DFT results

* MgNiAl$_2$ (Cmcm, no. 63): DFT-r2SCAN r2SCAN electron-phonon resistivity at 300 K in the lowest-resistivity direction 6.47 micro-ohm cm, resistivity ratio of the least conductive to the most conductive direction at the r2SCAN level 2.35, r2SCAN electron-phonon resistivity at 77 K in the Ziman approximation 0.88 micro-ohm cm, r2SCAN relative temperature coefficient of the electron-phonon resistivity, d(ln ρ)/dT, at 300 K 0.392 % per K, τ$_{Drude}$ (300 K, r2SCAN) 17.0 fs, unscreened plasma frequency ω$_p$ from the r²SCAN functional 5.91 eV